DFT results

compound & symmetry & case & measured & functional & remark & result \\
\hline
cubic La$_{3}$YTi$_{4}$O$_{12}$ & Im$\bar{3}$m & - & - & DFT (LDA) & - & density of states within about 0.4 eV of the Fermi level 0.397 states/eV per atom \\
indium monoantimonide (InSb) & - & - & microindentation hardness 225 kgf/mm², or 2.21 GPa (zinc blende, 20 g load, PMT-3 microhardness tester), longitudinal speed of sound 3.4 km/s, transverse speed of sound 1.91 km/s (293 K), Debye temperature 200 K (calorimetric, limit at 0 K) & DFT-r2SCAN & - & Vickers hardness (empirical estimate) 3.345 GPa; longitudinal speed of sound in a polycrystal 3.601 km/s; transverse speed of sound in a polycrystal 1.993 km/s; elastic Debye temperature 201.7 K \\
orthorhombic SrCoOTe & Cmcm & - & - & MACE-MPA-0 (machine-learned potential) & doubtful: it relaxed to a cell whose proportions differ from the given one's by over 8% & lowest optical phonon at the zone centre (negative if imaginary) -89.05 cm⁻¹ \\
monoclinic CoNi$_{2}$RuSi$_{4}$ & Pm & at p = 6 GPa & - & DFT-r2SCAN & - & magnetic moment 0.07 μB/atom \\
orthorhombic WMoO$_{6}$ & Cmcm & Cmcm atomic arrangement with 100% mixed pairs & - & PBE0@PBE & - & computed band gap 2.31 eV \\
α-TeVO4 & P21/c & +3% uniaxial strain along [100] & - & DFT-PBE & doubtful & hole mass (harmonic mean over directions) 4.112 m_e \\
trigonal Pb$_{2}$GeSe$_{3}$ & P$\bar{3}$m1 & - & - & DFT-PBEsol & - & lattice constant a 4.168 Å; lattice constant c 10.32 Å; density 7.743 g/cm³; mean distance to the nearest neighbour 2.926 Å; shortest distance from Ge to its first shell of neighbours 2.829 Å; longest distance from Ge to its first shell of neighbours 2.829 Å \\
orthorhombic InAlSbAs & Pmm2 & - & - & DFT-HSE06 & - & computed band gap 0.73 eV \\
rhombohedral CdZnTe$_{2}$ & R3m & - & - & PET-OMat-S (machine-learned potential) & - & volume 32.9 Å³/atom \\
orthorhombic In$_{2}$TeS & Ima2 & - & - & PET-MAD-S 1.6 (machine-learned potential) & - & lowest optical phonon at the zone centre (negative if imaginary) -34.99 cm⁻¹ \\
YAgAs2 & P4/nmm & - & - & DFT (LDA) & - & density of states within about 0.2 eV of the Fermi level 0.288 states/eV per atom \\
monoclinic IrCoNi$_{2}$Si$_{4}$ & Pm & under biaxial strain of -1.2% in the (001) plane & - & DFT-PBEsol & - & volume 12.2 Å³/atom \\
monoclinic Mo$_{2}$V$_{2}$S$_{7}$Se & Pm & - & - & PBE+D3(BJ) & - & formation energy -0.96 eV/atom \\
hexagonal cobalt monotelluride (CoTe) & P6$_{3}$/mmc & - & - & DFT-PBE & - & lowest optical phonon at the zone centre (negative if imaginary) 97.46 cm⁻¹ \\
tetragonal FePt$_{3}$ & P4/mmm & at p = 1.5 GPa & FePt3 (disordered, Fm-3m) at ambient pressure: saturation moment per atom 1 μB (disordered by plastic deformation, 24.9 at.% Fe) & PW91 & - & magnetic moment 0.00 μB/atom \\
rhombohedral Mn$_{2}$Ni$_{4}$InGa & R$\bar{3}$m & - & - & vdW-DF-cx & - & computed band gap 0.00 eV \\